[Boltzmann equation in r²SCAN+rVV10] goethite (FeO(OH)) (space group Pnma): relative coherence contribution to the lattice thermal conductivity at 300 K (BTE, r2SCAN) = 2.54 %, r2SCAN+vdW average phonon linewidth-to-frequency ratio at 300 K = 2.1 %
[Boltzmann equation in r²SCAN+rVV10] stannite CdCu2SiTe4: relative coherence contribution to the lattice thermal conductivity at 300 K (BTE, r2SCAN) = 1.94 %, r2SCAN Boltzmann-transport lattice thermal conductivity anisotropy (highest/lowest direction) at 300 K = 1.27, minimum over directions of the lattice thermal conductivity κl at 300 K from r2SCAN Boltzmann transport = 4.26 W/mK, mean phonon Γ/ω at 300 K (r2SCAN BTE) = 1.56 %, κl,avg (300 K, phonon BTE, r2SCAN) = 5.02 W/mK